At the ωB97M-V/SMD//B3LYP-D4 level, the fourth transition state in the aqueous cleavage of the Si-N bond of SiF3-NH2 (a cluster model of silicon nitride) by F⁻ (3 further explicit waters, etchant at 1 mol/L, associative path; at this point: Si-N breaks) shows a WBI of the Si–N bond to the leaving group of 0.06, a charge of the central Si in Knizia's intrinsic atomic orbital scheme of 2.03 e and a net atomic charge of the leaving N from IAO population analysis of -0.87 e.
At the r2SCAN+rVV10 level, the band of the C-C stretch of CH bonded to two C and Hf (the higher in wavenumber of 2 such; 2 modes per cell) at the reacting site before the step O-H* + O-Hf(C5H5)(NMe2)2* → (O)2Hf(C5H5)(NMe2)* + HNMe2 (earlier: HfCp(NMe2)3 binds at O-H and loses NMe2 as HNMe2) on amorphous SiO2 with 4.1 OH/nm² (simulation cell of 1.5 nm²) (remark: such values missed their lab check in r2SCAN+rVV10; one small patch, and a learned potential made the glass) shows a harmonic vibrational frequency of the band's lowest mode of 1389 1/cm and a maximum harmonic wavenumber among the band's modes of 1395 1/cm.
According to HSE06 on r2SCAN geometries, a Zn atom (neighbours O at 1.93, 1.97, 1.99 and 2.07 Å; H at 1.81 Å; nearest metal Zn at 2.80 Å; 1.81 Å from the defect) at an O vacancy holding two H (charge +1; as two H on metals; the missing O was bonded to 1 Ga and 3 Zn; nearest metals Zn at 1.8 Å, Zn at 1.9 Å, Zn at 2.6 Å, Ga at 3.1 Å and In at 3.4 Å) in non-crystalline InGaZnO4 (remark: a learned potential made the glass; the structure isn't a minimum in HSE06; the isotropic part lacks core polarization; this form is never the stable one in HSE06) has a ⁶⁷Zn isotropic hyperfine parameter A_iso of -44.7 MHz, a smallest-magnitude principal value of the ⁶⁷Zn hyperfine tensor of -32.8 MHz, a principal ⁶⁷Zn hyperfine coupling constant of intermediate magnitude of -43.8 MHz and a largest-magnitude principal value of the ⁶⁷Zn hyperfine tensor of -57.4 MHz.
At the r2SCAN + SOC level, L10 TiGa (structure optimized with r2SCAN) shows a v_F (Fermi-surface average) of 5.13 ×10⁵ m/s.
At the r2SCAN ΔSCF on r2SCAN+rVV10 geometries level, a C atom (bonded to H and 2 C, and to 2 Ru of the surface) of intact adsorbed Ru(EtCp)2 on pristine RuAl(110) (surface coverage 1.00 nm⁻²) (remark: not checked against measurements; partly dissociated, with a bond stretched by over 18%; at best metastable, as a reacted form is lower) shows a ΔE_B(C 1s) after adding the work function Φ of the adsorbate-free surface, relative to C bound to H, 2 C and Ru in gaseous (EtCp)2Ru (1.43, 1.43 and 2.18 Å from its non-H neighbors) of -0.54 eV, an initial-state part of the C 1s shift (relative to C bonded to H, 2 C and Ru in gaseous Ru(EtCp)2, 1.43, 1.43 and 2.18 Å from its heavy neighbours, after adding the adsorbate-free surface's work function) of 2.21 eV and a final-state (screening) part of the C 1s shift (relative to C bonded to H, 2 C and Ru in gaseous Ru(EtCp)2, 1.43, 1.43 and 2.18 Å from its heavy neighbours, after adding the adsorbate-free surface's work function) of -2.75 eV.
At the ωB97X-D3(BJ) level, gaseous SrF⁺ (singlet, cation of: strontium monofluoride) shows a stockholder (Hirshfeld) charge on Sr of 1.43 e and a stockholder (Hirshfeld) charge on F of -0.43 e.
At the B2GP-PLYP-D3(BJ)//ωB97X-D3(BJ) level, the gas-phase dissociative electron attachment e⁻ + Ta(vinyl)Cl4 → TaCl4 + C2H3⁻ (remark: not checked against measurements) shows a thermodynamic energy threshold E_thr at 0 K of 2.27 eV.
According to scalar-relativistic r2SCAN, an isolated pair of neutral Al and Pb atoms (lowest electronic state found, relative to the separate atoms) (remark: not checked against measurements) has an interatomic potential energy U(r) at r = 0.25 Å of 9995.7 eV, an interatomic potential energy U(r) at r = 0.3 Å of 6427.7 eV, an interatomic potential energy U(r) at r = 0.35 Å of 4345.2 eV, an interatomic potential energy U(r) at r = 0.4 Å of 3041.1 eV, an interatomic potential energy U(r) at r = 0.45 Å of 2174.3 eV and an interatomic potential energy U(r) at r = 0.5 Å of 1583.8 eV.
At the PBEsol level, a single Mo adatom on the Ta(110) surface whose outermost layer is one-quarter Ti (remark: the same calculation in r2SCAN+rVV10 missed its lab check on metal adatoms; the added element's arrangement is assumed) shows an E_ads (vs. isolated atom, negative = bound) of -5.856 eV.
At the r2SCAN+rVV10 level, the reaction Si-Si + H2O → Si-OH + H-Si of one molecule with one Si-Si bond in Si-rich hydrogenated amorphous silicon nitride (a-SiN:H, 13 at.% H, Si52N56H16 supercell) (one typical bond, r = 2.5 Å, attacked Si with CN_N = 3 and CN_Si = 1, leaving Si with CN_N = 3 and CN_Si = 1, leaving-atom angles to the bond 81°/109°/133°) (remark: the glass is a bond-switching model) shows a zero-point energy correction to the pre-reaction complex energy (relative to the free gas and the empty glass) of 0.08 eV.
At the rev-vdW-DF2 level, the elementary step SiBr2* → SiBr* + Br* on Si-terminated MoSi2(10-11) (hexagonal phase) (remark: this method missed its lab check) shows an activation barrier relative to the adsorbed reactant of 0.12 eV and an E_TS relative to the gas-phase reactant of -2.33 eV.
At the PBEsol level, anatase TiO2 with 1 Be for Ti and 1 W for Ti in 8 formula units (lowest arrangement found, stress-free, space group P1, the ideal anatase cell's axes a ≤ b, single domain at 0 K and fixed strain) (remark: the same calculation in r2SCAN+rVV10 missed its lab check; the cell is polar, so this may be a frozen ferroelectric's response) shows an a-axis large-signal dielectric constant κ for a ±1 MV/cm field swing of 46.7, an induced polarization along the a axis at 1 MV/cm for the stiffer field polarity of 4.04 μC/cm², a W_st (1 MV/cm, E ∥ a, stiffer sense) of 2.00 J/cm³, a dielectric polarisation induced along a by a 1 MV cm⁻¹ field in the higher-permittivity sense of 4.06 μC/cm² and a stored energy density ∫E dP from 0 to 1 MV/cm along a, in the softer sense of 2.01 J/cm³.
At the HSE06 on r2SCAN geometries level, an O atom (neighbours Ga at 1.81 Å (which has 4 O), Zn at 1.90 Å (4 O), Zn at 1.95 Å (3 O); 2.83 Å from the defect) at an O vacancy (charge +1; the missing O was bonded to 1 Ga and 3 Zn; nearest metals Zn at 1.4 Å, Zn at 2.1 Å, Zn at 2.2 Å, Ga at 2.3 Å and Zn at 3.4 Å) in amorphous Ga-Zn oxide (Ga:Zn = 1:5) (remark: a learned potential made the glass; this form is never the stable one in HSE06) shows a s-orbital spin population in the atom's PAW sphere of 0.005 electrons and a p-orbital spin population in the atom's PAW sphere of 0.039 electrons.
According to LDA, wurtzite GaN with Sc on 33.3% of the cation sites ((0001) film at 0% biaxial strain, one quasi-random Ga32Sc16N48 cell) (remark: not checked against measurements) has a thickness coupling coefficient kt² of 10.8 %.
According to harmonic transition-state theory on optB88-vdW//rev-vdW-DF2, H2(ads) → 2 H(ads) on Ru(0001) covered with 9.8 CO nm⁻² (A = 1.02 nm²) (remark: the same calculation in rev-vdW-DF2 missed its lab check on clean surfaces' barriers) has a log10 k_fwd (s⁻¹) at 200 °C of 12.6, a log10 k_fwd (s⁻¹) at 300 °C of 12.7, a log10 k_fwd (s⁻¹) at 400 °C of 12.8, a log10 of the reverse rate constant in s⁻¹ at 300 °C, per site at unit coverages of 7.4 and a log10 of the reactive uptake coefficient at 300 °C, excluding site blocking by the layer of -0.2.
At the HSE06 ΔSCF on r2SCAN+rVV10 geometries level, an O atom (in a molecule with no bond to the surface; bonded to H and C; accepting an H bond from O, donating an H bond to O) of intact adsorbed acetylacetone (enol) on hydroxylated α-Al2O3(0001) surface with 15.3 bridging OH groups per nm² (surface coverage 0.73 nm⁻²) (remark: not checked against measurements) shows a core-level O 1s binding-energy shift (relative to O bonded to H and C in gaseous Hacac) of -0.69 eV.